{"compound": "silicon", "space_group": "Fd-3m, No. 227", "system": "substitutional Pd on the Si site at the 30° Shockley partial dislocation, Burgers vector 1/6⟨112⟩, line along ⟨110⟩, glide plane (111), core structure: glide set, with its core atoms paired along the line, one defect per 15.4 Å of line", "method": "r2SCAN meta-GGA", "remark": "not checked against measurements", "transition level above the bulk valence band (0/-1, at the core) [eV]": 0.54, "transition level above the bulk valence band (+1/0, in the bulk) [eV]": 0.24, "transition level above the bulk valence band (0/-1, in the bulk) [eV]": 0.66}
{"compound": "AlN", "space_group": "P63mc", "system": "interstitial C at the threading screw (c-type) dislocation, Burgers vector [0001], line along [0001], lowest core structure found, one defect per 10.0 Å of line", "method": "HSE06 on r²SCAN geometries", "remark": "not checked against measurements", "transition level above the bulk valence band (+1/0, in the bulk) [eV]": 2.80, "transition level above the bulk valence band (0/-1, in the bulk) [eV]": 3.63, "transition level above the bulk valence band (-1/-2, in the bulk) [eV]": 4.20}
{"compound": "gallium arsenide", "space_group": "F-43m, No. 216", "system": "Ge substituting for Ga at the As core of a 30° Shockley partial, Burgers vector 1/6⟨112⟩, line along ⟨110⟩, glide plane (111), core structure: glide set, with its core atoms paired along the line, one defect per 16.0 Å of line", "method": "r2SCAN meta-GGA", "remark": "not checked against measurements; includes the potential of a charged line, which depends on the cell", "transition level above the bulk valence band (+1/-1, at the core) [eV]": 0.42}
{"compound": "silicon carbide", "space_group": "P63mc, No. 186", "system": "C-site F at the C-core Frank partial dislocation of vacancy character, 4H, 1/4[0001] Burgers vector, ⟨11-20⟩ line, (0001) fault, lowest core configuration found, one defect per 12.3 Å of dislocation line", "method": "r2SCAN meta-GGA", "remark": "not checked against measurements", "transition level above the bulk valence band (+1/0, at the core) [eV]": 1.23, "transition level above the bulk valence band (+3/+1, in the bulk) [eV]": 0.74, "transition level above the bulk valence band (+1/0, in the bulk) [eV]": 2.42, "transition level above the bulk valence band (0/-1, in the bulk) [eV]": 2.59}